First-principles data

Calculations on a Mn-on-Sn substitution in ilmenite-type zinc metastannate [R$\bar{3}$] (on 1 of 8 sublattice sites) with vdW-DF-C09 yield a cell spin magnetic moment of 3 μB and a largest local spin magnetic moment μ$_{spin}$ of 2.689 μB.

With TM, we obtain for a Hf-on-Cd substitution in zinc-blende cadmium telluride [F$\bar{4}$3m] (on 1 of 16 sublattice sites) (remark: doubtful: the moment doesn't fit the electron count, so bands are partly filled on this k-mesh) a cell spin magnetic moment of 1.749 μB and a largest local spin magnetic moment μ$_{spin}$ of 0.861 μB.

Calculations on Sb substituting for Se (site 2 of 4) in AgBSe2 [P1] (1 in 16) with PBEsol+D3(BJ) yield a cell spin magnetic moment of 1 μB.

With B3LYP, we obtain for a neutral Ca-on-In antisite defect in Ca$_{2}$InO$_{6}$Os [P2$_{1}$/c] (40-atom supercell) (remark: not the ground state) a cell spin magnetic moment of 11 μB.

With v2-sregTM, we obtain for a Si-on-O substitution in scheelite-type calcium molybdate (on 1 of 16 sublattice sites) (remark: doubtful: the moment doesn't fit the electron count, so bands are partly filled on this k-mesh) a cell spin magnetic moment of 0.989 μB and a largest local spin magnetic moment μ$_{spin}$ of 0.684 μB.

With HSE06, we obtain for a neutral Pd vacancy (site 4 of 5) in CrPd14Te [P4/mmm] (32-atom cell) (remark: doubtful) a cell spin magnetic moment of 3.623 μB.

With PBEsol, we obtain for a K-on-Ba substitution in BaCuO$_{7}$P$_{2}$ [P$\bar{1}$] (on 1 of 4 sublattice sites) a cell spin magnetic moment of 3 μB and a largest local spin magnetic moment μ$_{spin}$ of 0.517 μB.

Calculations on In substituting for Si in SiBiSe3 [R-3] (1 in 6) with r²SCAN+rVV10 (remark: doubtful) yield a cell spin magnetic moment of 0.125 μB and a largest local spin magnetic moment μ$_{spin}$ of 0.015 μB.

Calculations on a neutral Hg-on-Cu antisite defect in Cu$_{2}$HgO$_{4}$ [I4$_{1}$/amd] (28-atom supercell) with r²SCAN+D4 yield a cell spin magnetic moment of 1 μB and a largest local spin magnetic moment μ$_{spin}$ of 0.226 μB.

Calculations on a Li-on-Ge substitution in nickel germanate [Fd$\bar{3}$m] (on 1 of 4 sublattice sites) with PBEsol yield a cell spin magnetic moment of 13 μB and a largest local spin magnetic moment μ$_{spin}$ of 1.434 μB.

Calculations on Mo4Cr2S4AsSe7 [Cm] (middle pair) with r²SCAN+rVV10 (remark: doubtful: the moment doesn't fit the electron count, so bands are partly filled on this k-mesh) yield a cell spin magnetic moment of 8.125 μB and a largest local spin magnetic moment μ$_{spin}$ of 2.416 μB.

With PBEsol, we obtain for a Zn-on-Al substitution in Al$_{4}$CoNi$_{3}$ [Cmmm] (with 6.25% zinc) (remark: doubtful) a cell spin magnetic moment of 1.197 μB.

Calculations on a Rh-on-Co substitution in AgCoF$_{4}$ [P2/m] (on 1 of 4 sublattice sites) with r2SCAN yield a cell spin magnetic moment of 4.056 μB and a largest local spin magnetic moment μ$_{spin}$ of 3.106 μB.

With r2SCAN, we obtain for a neutral P vacancy in GaAl3P2As2 [Cmm2] (32-atom cell) a cell spin magnetic moment of 0.999 μB and a largest local spin magnetic moment μ$_{spin}$ of 0.170 μB.

With r2SCAN, we obtain for a P-on-O substitution (1-fold site) in InO$_{8}$RbW$_{2}$ [P$\bar{3}$m1] (with 12.5% phosphorus) a cell spin magnetic moment of 1 μB and a largest local spin magnetic moment μ$_{spin}$ of 0.446 μB.

With PBEsol, we obtain for a Sb-on-Cd substitution (site 2 of 6) in ordered Cd$_{0.75}$Zn$_{0.25}$S$_{0.75}$Te$_{0.25}$ [P1] (on 1 of 12 sublattice sites) (remark: doubtful) a cell spin magnetic moment of 0.167 μB and a largest local spin magnetic moment μ$_{spin}$ of 0.043 μB.